Computed values

Formula & Space group & Case & experiment & Method & Result \\
\hline
TaTiC2 & P6_3mc, #186 & - & - & PBEsol & mass per unit volume 8.736 g/cm^3; average distance from each atom to its closest neighbor 2.074 Å; a 3.609 Å; c lattice constant 8.523 Å; mean Ta-site bond distance (CN = 4) 2.111 Å \\
hcp Cu & P63/mmc & - & Cu (Fm-3m): density = 8960 kg/m³ (at STP) & PBEsol & mass per unit volume 9.291 g/cm^3; average distance from each atom to its closest neighbor 2.514 Å; a 2.514 Å; c lattice constant 4.151 Å; mean Cu-site bond distance (CN = 12) 2.523 Å \\
Mn2PCl & P3m1, #156 & - & - & rVV10 & mass per unit volume 3.491 g/cm^3; average distance from each atom to its closest neighbor 2.350 Å; a 3.898 Å; c lattice constant 6.373 Å; mean Cl-site bond distance (CN = 3) 2.499 Å \\
SnGe3Se4 & Pm, #6 & - & - & rev-vdW-DF2 & mass per unit volume 5.519 g/cm^3; average distance from each atom to its closest neighbor 2.614 Å; a 4.415 Å; unit-cell parameter b 3.964 Å; c lattice constant 11.22 Å; lattice angle β of the conventional cell 90.44 deg \\
AlGa2P2Sb & P3m1, #156 & - & - & PBEsol & mass per unit volume 4.238 g/cm^3; average distance from each atom to its closest neighbor 2.403 Å; a 4.012 Å; c lattice constant 9.845 Å; mean P-site bond distance (CN = 4) 2.408 Å \\
Nb5TiN6 & P-6m2, #187 & - & - & PBEsol & mass per unit volume 8.085 g/cm^3; average distance from each atom to its closest neighbor 2.171 Å; a 2.947 Å; c lattice constant 16.28 Å; mean Ti-site bond distance (CN = 6) 2.145 Å \\
CSi5 & P3m1, #156 & - & - & PBE & mass per unit volume 2.488 g/cm^3; average distance from each atom to its closest neighbor 2.138 Å; a 3.609 Å; c lattice constant 9.019 Å; mean C-site bond distance (CN = 4) 2.098 Å \\
AsGaAlP3 & P3m1, #156 & - & - & PBEsol & mass per unit volume 3.377 g/cm^3; average distance from each atom to its closest neighbor 2.369 Å; a 3.837 Å; c lattice constant 10.20 Å; mean As-site bond distance (CN = 4) 2.558 Å \\
Sn2CdSr & Amm2, #38 & - & - & PBEsol & mass per unit volume 6.148 g/cm^3; average distance from each atom to its closest neighbor 3.071 Å; a 4.419 Å; unit-cell parameter b 4.591 Å; c lattice constant 11.65 Å; mean Sr-site bond distance (CN = 9) 3.467 Å \\
cubic lanthanum aluminate & - & +1.5% biaxial strain in the (110) plane & unstrained LaAlO3 (perovskite, R-3c): density = 6.532 g/cm³ (from unit-cell volume) & PBEsol & mass per unit volume 6.479 g/cm^3; average distance from each atom to its closest neighbor 2.047 Å; minimum distance from La to its nearest neighbors 2.646 Å; first-shell La bond distance (max.) 2.707 Å; out-of-plane strain ε⊥ for the (110) orientation -0.781 % \\
BiLa2FeO6 & R-3, #148 & - & - & PBEsol & mass per unit volume 7.434 g/cm^3; average distance from each atom to its closest neighbor 2.124 Å; a 5.984 Å; c lattice constant 13.80 Å; mean Fe-site bond distance (CN = 6) 2.026 Å \\
Sc3BAl2N6 & Amm2, #38 & - & - & r2SCAN & mass per unit volume 3.496 g/cm^3; average distance from each atom to its closest neighbor 1.850 Å; a 4.483 Å; unit-cell parameter b 3.349 Å; c lattice constant 17.95 Å; mean B-site bond distance (CN = 5) 1.967 Å \\